Simulation summary

The (001) surface plane of Pt2Mo-type Ni2V (3.8 Å film) was studied in PET-OMat-S (machine-learned potential), where its γ_surf equals 2.63 J m⁻².
The (001) surface plane of HgGa in P213 (11.4 Å film) was studied in GGA-PBE, where its γ_surf equals 0.05 J m⁻².
Within GGA-PBE, the (100) surface plane of Pt2Si (diplatinum silicide) in I4/mmm (5.9 Å film) (remark: doubtful: it includes the strain energy of another functional's geometry) is found to have a γ_surf of 1.42 J m⁻².
The (110) surface plane of SiO2 (silica) in I-4 (6.3 Å film) was studied in BKS (force field) (remark: doubtful), where its γ_surf equals 2.48 J m⁻². In experiments on SiO2 (amorphous), the mean surface energy is 0.27 J/m² (surface enthalpy).
Within SevenNet-l3i5 (machine-learned potential), the (110) surface of ScAlN2 in P4/mmm (4.3 Å film) is found to have a γ_surf of 0.92 J m⁻².
Within GGA-PBEsol, the (100) surface plane of W2NbSi6 in C2/m (11.9 Å film) (remark: doubtful: it includes the strain energy of another functional's geometry) is found to have a γ_surf of 2.77 J m⁻².
The (010) surface plane of NbTa2N3 in Amm2 (5.9 Å film) was studied in r²SCAN (remark: doubtful: it includes the strain energy of another functional's geometry), where its γ_surf equals 3.30 J m⁻².
Within LDA, the (010) surface plane of CuNbZrLi in Pmm2 (15.2 Å film) (remark: doubtful: it includes the strain energy of another functional's geometry) is found to have a γ_surf of 1.71 J m⁻².